| formula | symmetry | case | functional | remark | result |
|---|---|---|---|---|---|
| Sr3Sb2O8 | R-3m | - | mTASK | - | average electron effective mass 0.52 m₀ |
| CoIn2TiO6 | R3 | +1.5% biaxial strain in the (0001) plane | OFR2 | - | largest on-site spin moment 2.573 μ_B |
| Fe5Pt4Ni4 | I4/m | - | MACE-MPA-0 (machine-learned potential) | - | formation energy -0.1 eV atom⁻¹ |
| PbTaNbV₂O₁₁ | R3m, No. 160 | under biaxial strain of +2% in the (0001) plane, other dimensions fixed | HSE06 | - | theoretical smallest valence-to-conduction band gap at the same k-point 3.843 eV |
| C₁₄H₁₀As₄ | P1̄, No. 2 | - | rVV10 | without LO-TO splitting | highest phonon wavenumber at q = 0 (without LO–TO splitting) 3110 1/cm |
| In₂Ga₂BAs₅ | Cm, No. 8 | -2% uniaxial deformation along [100] | MACE-MPA-0 (machine-learned potential) | - | strain energy 2.747 meV per atom; uniaxial stress σ (positive in tension) -1.845 GPa |
| YMnFeGe₂ | I4̄m2, No. 119 | -0.75% biaxial strain parallel to (001) | LDA | - | electronic DOS in a window of about ±0.2 eV centered on the Fermi energy 0.523 states/eV per atom; spin polarisation of the electronic states near the Fermi level -18.42 %; largest on-site spin moment 2.076 μ_B; magnetocrystalline anisotropy K per atom (K > 0 for an easy axis) 0.099 meV per atom; Ku 1.037 MJ/m³; orbital magnetic moment of the most magnetic element 0.028 μ_B |
| In5Ga2N7 | R3m | - | PBEsol | - | incompressibility 145 GPa |
| NbRu₂Ni | P4/mmm, No. 123 | - | SCAN | - | electronic DOS in a window of about ±0.2 eV centered on the Fermi energy 0.792 states/eV per atom; average Fermi velocity 4.391 10⁵ m/s |
| MgZn₄Se₄Te | R3m, No. 160 | with the lattice vectors of CdZn₄Se₄Te | r²SCAN | - | average electron effective mass 0.13 m₀ |
| Ca₂CdO₃ | P3̄m1, No. 164 | - | mBEEF | - | hole effective mass mh* harmonically averaged over directions 0.924 m₀ |
| KBi₂NbS₆ | C2/m, No. 12 | - | SevenNet-0 (machine-learned potential) | - | formation energy -0.7 eV atom⁻¹ |